[Bi(H2O)8]^3+ + C6H4N3^- <=> [Bi(C6H5N3)(OH)(H2O)6]^2+ + H2O (aqueous), ligand, in any protonation state: benzotriazole / ωB97M-V/SMD//B3LYP-D4 with 12 explicit outer waters (remark: this method missed its lab check; the method's mean absolute error on like measurements is 1.8 log units) / log10 of the binding constant at 25 °C 6.0 / standard Gibbs energy of reaction at 25 °C -34.0 kJ/mol
[Sn(H2O)5]²⁺(aq) + Cl⁻(aq) ⇌ [SnCl(H2O)3]⁺(aq) + 2 H2O / ωB97M-V/C-PCM//B3LYP-D4 with no outer waters (remark: the same calculation in ωB97M-V/SMD missed its lab check) / log10 of the binding constant at 25 °C 11.8
[Ni(H2O)6]²⁺ + C4H4O4²⁻ = [Ni(C4H4O4)(H2O)5] + H2O (aqueous), ligand, in any protonation state: succinate / r2SCAN-D4/SMD//B3LYP-D4 with no outer waters (remark: the same calculation in ωB97M-V/SMD missed its lab check; the method's mean absolute error on like measurements is 8.8 log units) / log10 of the binding constant at 25 °C 15.5
the aqueous equilibrium [Zn(C3H2O4)(H2O)4] + C3H2O4²⁻ ⇌ [Zn(C3H2O4)2(H2O)]²⁻ + 3 H2O, ligand, in any protonation state: malonate / ωB97M-V/SMD//B3LYP-D4 with no outer waters (remark: this method missed its lab check; the method's mean absolute error on like measurements is 8.1 log units) / log10 of the binding constant at 25 °C 10.7 / standard Gibbs energy of reaction at 25 °C -61.2 kJ/mol
aqueous equilibrium [In(C2O4)2(H2O)2]⁻ + C2O4²⁻ ⇌ [In(C2O4)3]³⁻ + 2 H2O, ligand, in any protonation state: oxalate / ωB97M-V/C-PCM//B3LYP-D4 with no outer waters (remark: the same calculation in ωB97M-V/SMD missed its lab check) / log10 of the binding constant at 25 °C 20.5
conversion of aqueous [Sn(H2O)5]²⁺ to [Sn(C3H4N2)(OH)(H2O)2]⁺ with uptake of one C3H3N2⁻ and loss of 2 H2O, ligand, in any protonation state: pyrazole / ωB97M-V/SMD//B3LYP-D4 with no outer waters (remark: this method missed its lab check; the method's mean absolute error on like measurements is 8.1 log units) / log10 of the binding constant at 25 °C 22.5 / standard Gibbs energy of reaction at 25 °C -128.1 kJ/mol
formation of [Fe(NH3)6]³⁺ from [Fe(NH3)5(H2O)]³⁺ and NH3 in water with loss of H2O / PBE0-D3(BJ)/SMD//B3LYP-D4 with 12 explicit outer waters (remark: the same calculation in ωB97M-V/SMD missed its lab check; the method's mean absolute error on like measurements is 2.2 log units) / log10 of the binding constant at 25 °C 3.5
the aqueous equilibrium [Ga(C6H4O2)(H2O)4]⁺ + C6H4O2²⁻ ⇌ [Ga(C6H4O2)2(H2O)]⁻ + 3 H2O, ligand, in any protonation state: catecholate / ωB97M-V/C-PCM//B3LYP-D4 with no outer waters (remark: the same calculation in ωB97M-V/SMD missed its lab check) / log10 of the binding constant at 25 °C 46.3
displacement of H2O from neutral [MoCl4(H2O)2] by Cl⁻ in water to give the [MoCl5(H2O)]⁻ anion / PBE0-D3(BJ)/SMD//B3LYP-D4 with no outer waters (remark: the same calculation in ωB97M-V/SMD missed its lab check; the method's mean absolute error on like measurements is 8.8 log units) / log10 of the binding constant at 25 °C 8.2
aqueous-phase reaction [Sn(H2O)5]²⁺ + C3H4N2 → [Sn(C3H4N2)(H2O)3]²⁺ + 2 H2O, ligand, in any protonation state: imidazole / ωB97M-V/C-PCM//B3LYP-D4 with no outer waters (remark: the same calculation in ωB97M-V/SMD missed its lab check) / log10 of the binding constant at 25 °C 6.0
aqueous 1:1 reaction of [Ru(H2O)6]³⁺ with the HPO4²⁻ anion yielding [Ru(HPO4)(H2O)5]⁺ plus H2O, ligand, in any protonation state: phosphate / r2SCAN-D4/SMD//B3LYP-D4 with no outer waters (remark: the same calculation in ωB97M-V/SMD missed its lab check; the method's mean absolute error on like measurements is 8.8 log units) / log10 of the binding constant at 25 °C 29.4
the aqueous equilibrium [AuCl3(H2O)] + Cl⁻ ⇌ [AuCl4]⁻ + H2O / PBE0-D3(BJ)/SMD//B3LYP-D4 with no outer waters (remark: the same calculation in ωB97M-V/SMD missed its lab check; the method's mean absolute error on like measurements is 8.8 log units) / log10 of the binding constant at 25 °C 17.4
displacement of H2O from neutral [TiF4(H2O)2] by F⁻ in water to give the [TiF5(H2O)]⁻ anion / PBE0-D3(BJ)/SMD//B3LYP-D4 with no outer waters (remark: the same calculation in ωB97M-V/SMD missed its lab check; the method's mean absolute error on like measurements is 8.8 log units) / log10 of the binding constant at 25 °C 19.1
the aqueous equilibrium [Ru(HO2)2(H2O)4]⁺ + HO2⁻ ⇌ [Ru(HO2)3(H2O)3] + H2O, ligand, in any protonation state: peroxide / LC-ωPBE-D3(BJ)/SMD//B3LYP-D4 with no outer waters (remark: the same calculation in ωB97M-V/SMD missed its lab check; the method's mean absolute error on like measurements is 8.8 log units) / log10 of the binding constant at 25 °C 14.7
conversion of aqueous [Pb(H2O)6]²⁺ to [Pb(C2H2N3)(H2O)3]⁺ with uptake of one C2H2N3⁻ and loss of 3 H2O, ligand, in any protonation state: 1,2,4-triazole / ωB97M-V/C-PCM//B3LYP-D4 with no outer waters (remark: the same calculation in ωB97M-V/SMD missed its lab check) / log10 of the binding constant at 25 °C 10.8
the aqueous equilibrium [Cr(H2O)6]³⁺ + C6H5N3 ⇌ [Cr(C6H5N3)(H2O)5]³⁺ + H2O, ligand, in any protonation state: benzotriazole / PBE0-D3(BJ)/SMD//B3LYP-D4 with no outer waters (remark: the same calculation in ωB97M-V/SMD missed its lab check; the method's mean absolute error on like measurements is 8.8 log units) / log10 of the binding constant at 25 °C 2.2
substitution of H2O in [Pt(H2O)4]²⁺ by Cl⁻ to give [PtCl(H2O)3]⁺ in water / ωB97M-V/SMD//B3LYP-D4 with no outer waters (remark: this method missed its lab check; the method's mean absolute error on like measurements is 8.1 log units) / log10 of the binding constant at 25 °C 17.0 / standard Gibbs energy of reaction at 25 °C -96.9 kJ/mol
the aqueous equilibrium [Bi(H2O)8]³⁺ + C2H2N3⁻ ⇌ [Bi(C2H3N3)(OH)(H2O)6]²⁺ + H2O, ligand, in any protonation state: 1,2,4-triazole / PBE0-D3(BJ)/SMD//B3LYP-D4 with 12 explicit outer waters (remark: the same calculation in ωB97M-V/SMD missed its lab check; the method's mean absolute error on like measurements is 2.2 log units) / log10 of the binding constant at 25 °C 9.9
formation of [Ru(C3H4N2)(H2O)5]³⁺ from [Ru(H2O)6]³⁺ and C3H4N2 in water with loss of H2O, ligand, in any protonation state: imidazole / PBE0-D3(BJ)/SMD//B3LYP-D4 with 12 explicit outer waters (remark: the same calculation in ωB97M-V/SMD missed its lab check; the method's mean absolute error on like measurements is 2.2 log units) / log10 of the binding constant at 25 °C 7.8
conversion of aqueous [Cu(H2O)6]²⁺ to [Cu(C4H4NO2)(H2O)4]⁺ with uptake of one C4H4NO2⁻ and loss of 2 H2O, ligand, in any protonation state: succinimidate / LC-ωPBE-D3(BJ)/SMD//B3LYP-D4 with no outer waters (remark: the same calculation in ωB97M-V/SMD missed its lab check; the method's mean absolute error on like measurements is 8.8 log units) / log10 of the binding constant at 25 °C 16.2
substitution of H2O in [ScF(H2O)5]²⁺ by F⁻ to give [ScF2(H2O)4]⁺ in water / ωB97M-V/C-PCM//B3LYP-D4 with no outer waters (remark: the same calculation in ωB97M-V/SMD missed its lab check) / log10 of the binding constant at 25 °C 25.0
formation of the neutral aqueous complex [NiCl2(H2O)4] from [NiCl(H2O)5]⁺ and Cl⁻ with release of H2O / r2SCAN-D4/SMD//B3LYP-D4 with no outer waters (remark: the same calculation in ωB97M-V/SMD missed its lab check; the method's mean absolute error on like measurements is 8.8 log units) / log10 of the binding constant at 25 °C 6.1
the aqueous equilibrium [Mn(H2O)6]²⁺ + F⁻ ⇌ [MnF(H2O)5]⁺ + H2O / r2SCAN-D4/SMD//B3LYP-D4 with 12 explicit outer waters (remark: the same calculation in ωB97M-V/SMD missed its lab check; the method's mean absolute error on like measurements is 1.9 log units) / log10 of the binding constant at 25 °C 2.2
substitution of H2O in [Fe(H2O)6]²⁺ by Cl⁻ to give [FeCl(H2O)5]⁺ in water / LC-ωPBE-D3(BJ)/SMD//B3LYP-D4 with no outer waters (remark: the same calculation in ωB97M-V/SMD missed its lab check; the method's mean absolute error on like measurements is 8.8 log units) / log10 of the binding constant at 25 °C 8.3
the aqueous equilibrium [Fe(H2O)6]³⁺ + C3H5NO2S²⁻ ⇌ [Fe(C3H5NO2S)(H2O)3]⁺ + 3 H2O, ligand, in any protonation state: L-cysteinate / ωB97M-V/SMD//B3LYP-D4 with 12 explicit outer waters (remark: this method missed its lab check; the method's mean absolute error on like measurements is 1.8 log units; a ligand is largely a radical, so the oxidation state is only formal) / log10 of the binding constant at 25 °C 16.4 / standard Gibbs energy of reaction at 25 °C -93.4 kJ/mol
conversion of aqueous [Zn(H2O)6]²⁺ to [Zn(C3H4N2)(OH)(H2O)3]⁺ with uptake of one C3H3N2⁻ and loss of 2 H2O, ligand, in any protonation state: pyrazole / DLPNO-CCSD(T)/CBS//B3LYP-D4 plus ωB97M-V/SMD solvation with no outer waters (remark: the same calculation in ωB97M-V/SMD missed its lab check; the method's mean absolute error on like measurements is 9.5 log units) / log10 of the binding constant at 25 °C 14.4
substitution of H2O in [Co(H2O)6]²⁺ by F⁻ to give [CoF(H2O)5]⁺ in water / ωB97M-V/C-PCM//B3LYP-D4 with no outer waters (remark: the same calculation in ωB97M-V/SMD missed its lab check) / log10 of the binding constant at 25 °C 15.8
ligand substitution [Cd(NO3)(H2O)5]⁺ + NO3⁻ → [Cd(NO3)2(H2O)4] + H2O in aqueous solution, ligand, in any protonation state: nitrate / ωB97M-V/SMD//B3LYP-D4 with 12 explicit outer waters (remark: this method missed its lab check; the method's mean absolute error on like measurements is 1.8 log units) / log10 of the binding constant at 25 °C 0.9 / standard Gibbs energy of reaction at 25 °C -5.0 kJ/mol
the aqueous equilibrium [VOF2(H2O)3] + F⁻ ⇌ [VOF3(H2O)]⁻ + 2 H2O / r2SCAN-D4/SMD//B3LYP-D4 with 12 explicit outer waters (remark: the same calculation in ωB97M-V/SMD missed its lab check; the method's mean absolute error on like measurements is 1.9 log units) / log10 of the binding constant at 25 °C 1.7
formation of [Ga(C3H4N2)2(H2O)4]³⁺ from [Ga(C3H4N2)(H2O)5]³⁺ and C3H4N2 in water with loss of H2O, ligand, in any protonation state: pyrazole / ωB97M-V/SMD//B3LYP-D4 with no outer waters (remark: this method missed its lab check; the method's mean absolute error on like measurements is 8.1 log units) / log10 of the binding constant at 25 °C 3.2 / standard Gibbs energy of reaction at 25 °C -18.4 kJ/mol
the aqueous equilibrium [Ga(H2O)6]³⁺ + C2H2O2S²⁻ ⇌ [Ga(C2H2O2S)(H2O)4]⁺ + 2 H2O, ligand, in any protonation state: thioglycolate / ωB97M-V/SMD//B3LYP-D4 with no outer waters (remark: this method missed its lab check; the method's mean absolute error on like measurements is 8.1 log units) / log10 of the binding constant at 25 °C 36.1 / standard Gibbs energy of reaction at 25 °C -205.9 kJ/mol
[Ga(H2O)6]³⁺(aq) + I⁻(aq) ⇌ [GaI(H2O)5]²⁺(aq) + H2O / ωB97M-V/SMD//B3LYP-D4 with 12 explicit outer waters (remark: this method missed its lab check; the method's mean absolute error on like measurements is 1.8 log units) / log10 of the binding constant at 25 °C -6.4 / standard Gibbs energy of reaction at 25 °C 36.5 kJ/mol